| Crystal | System | Method | Remark | Segregation energy from a substitutional site in bulk CoSi2 (negative if bound) [eV] |
|---|---|---|---|---|
| C substituting for Si at the (112)[1-10] Σ3 symmetric tilt grain boundary in fluorite-type CoSi2 | solute replacing Si at 3.3 Å from the GB plane, coverage of 1 atom per 1.04 nm² | DFT (r2SCAN) | not checked against measurements | -0.19 |
| Si substituting for Co at the coincidence interface of Si-terminated CoSi2(111) with N-terminated WC-type TaN(0001) | antisite in place of Co, 1.5 Å away from the interface plane, areal density one antisite per 0.86 nm², 7:12 cell matching, rotation angle 10.9°, TaN in-plane strains of -2.2% and -2.2% | DFT (r2SCAN) | not checked against measurements; an idealized interface, with no sites tried inside the TaN; a lower structure may exist; the clean interface may be only metastable | -0.14 |